triclinic NiCuP2O7 (P-1, #2) / HSE06 / computed minimum direct band gap: 3.96 eV
BiInSn2Te4 (I-4m2) / r2SCAN+rVV10 / EFG tensor eigenvalue V_zz for Bi: 13.9 ×10²¹ V/m² / η_Q(Bi): 0.00 / size of the Bi NMR quadrupolar coupling C_Q: 142 MHz / highest Bi NQR frequency: 23.6 MHz / EFG tensor eigenvalue V_zz for In: 1.66 ×10²¹ V/m² / η_Q(In): 0.00
monoclinic Sn3TeSe6 (P21/m, #11) / r2SCAN+rVV10 / bulk modulus: 28 GPa
orthorhombic AgPt3Sr4 (Pmm2, #25) / r2SCAN / elastic stiffness C11: 69.2 GPa / elastic stiffness C12: 37.2 GPa / elastic stiffness C13: 31.6 GPa / elastic stiffness C22: 78.2 GPa / elastic stiffness C23: 42.8 GPa / elastic stiffness C33: 81.3 GPa
monoclinic ordered K1.5Li0.5HfS3 (C2/m, #12) / r2SCAN / mean atomic volume: 23.0 Å3/atom
hexagonal Al3PdNi2Zr3 (P-62m, #189) / r2SCAN / CIELAB lightness L*: 81 / a* (CIELAB colour): -1 / color parameter b*: 2 / chroma (C*_ab): 2
tetragonal CuPt4Ca2As3 (P-4m2, #115) / r2SCAN / EFG tensor eigenvalue V_zz for Ca: 0.28 ×10²¹ V/m² / η_Q(Ca): 0.18 / size of the Ca NMR quadrupolar coupling C_Q: 0.275 MHz / highest Ca NQR frequency: 0.059 MHz / EFG tensor eigenvalue V_zz for Cu: 1.28 ×10²¹ V/m² / η_Q(Cu): 0.00
triclinic C11H14AuCl4NOS (P-1, #2) / r2SCAN+rVV10 shifted to the HSE06 gap / direct absorption onset at α = 1 μm⁻¹: 3.06 eV / computed E_onset − E_g: 0.22 eV / direct absorption onset at α = 10 μm⁻¹: 3.92 eV / α at 589 nm (direct transitions only): 0.00 per μm / limiting efficiency of a 0.5-micrometre-thick solar cell based on the direct absorption spectrum: 4.5 %
Mn3Pd12Sn (P4/mmm) / r2SCAN / average QTAIM atomic volume of Mn: 10.9 Å³ / average QTAIM atomic volume of Pd: 16.2 Å³ / average QTAIM atomic volume of Sn: 15.2 Å³
C12H14N2O6S (C2/c) / r2SCAN+rVV10 / mean Bader charge on carbon atoms: 0.48 e / mean Bader charge on hydrogen atoms: 0.07 e / mean Bader charge on oxygen atoms: -1.24 e / mean Bader charge on nitrogen atoms: -1.40 e / mean Bader charge on sulfur atoms: 3.56 e
α-osmium tetraphosphide / r2SCAN / energy above the convex hull: 17 meV per atom / E_coh per atom: 4.78 eV/atom / ρ: 6.72 g cm⁻³ / formation enthalpy with spin-orbit coupling: -0.439 eV/atom [lab value: density 6.78 g/cm³ (r (CdP4 type), 298 K, X-ray density)]
Tl2PbHfS4 (C2/c) / HSE06 / computed minimum direct band gap: 2.34 eV / computed SOC-corrected band gap: 1.13 eV / computed min. direct gap (incl. SOC): 2.09 eV
DyWB4 (Pbam) / r2SCAN / EFG tensor eigenvalue V_zz for W: -9.66 ×10²¹ V/m² / η_Q(W): 0.04
hexagonal Al6YGd (P-6m2, #187), 155Gd Mössbauer spectrum / r2SCAN / Gd isomer shift relative to the SmPd3 source: 0.54 mm/s / Gd quadrupole coupling constant: 1.60 mm/s / EFG tensor eigenvalue V_zz for Gd: 3.63 ×10²¹ V/m² / η_Q(Gd): 0.03
YAgOSe (P4/nmm) / r2SCAN / number of electrons in occupied 4p states per Se atom: 4.9 / centre of gravity of the occupied Se 4p states with respect to the top of the valence band: -2.32 eV
orthorhombic AlPtMgLa (Amm2, #38) / r2SCAN / formation energy: -0.87 eV/atom
orthorhombic SrBaAs3 (Cmmm, #65) / r2SCAN+rVV10 / mean Bader charge on barium atoms: 1.30 e / mean Bader charge on strontium atoms: 1.40 e / mean Bader charge on arsenic atoms: -0.90 e
cubic TaIrIn7O8 (F-43m, #216) / r2SCAN / mean atomic volume: 16.3 Å3/atom
TlAuH2F8 (P-1) / r2SCAN+rVV10 / effective electron mass at 14° to the [1−10] direction: 0.52 m₀ / effective electron mass at 31° to the [111] direction: 0.72 m₀ / effective electron mass at 5° to the [11−1] direction: 0.91 m₀
tetragonal Ru2CaGeAs (I4mm, #107) / r2SCAN / ratio of absorption cross-section to particle volume for a small sphere suspended in water at wavelengths of 400 to 700 nm: 15 μm²/μm³ / ratio of absorption cross-section to particle volume for a small sphere suspended in water at wavelengths of 700 to 1350 nm: 7.5 μm²/μm³
tetragonal Al2Ir2La (I4/mmm, #139) / r2SCAN / bulk modulus: 136 GPa
Ga2S3 (I41md) / r2SCAN+rVV10 / VB1–VB2 splitting: 0.00 eV
AmZrO3 (Pnma) / r2SCAN / EFG tensor eigenvalue V_zz for Zr: 1.63 ×10²¹ V/m² / η_Q(Zr): 0.88 / size of the Zr NMR quadrupolar coupling C_Q: 6.92 MHz / highest Zr NQR frequency: 1.86 MHz
orthorhombic Cu3Sb2 (Ibam, #72) / r2SCAN / formation energy: 0.09 eV/atom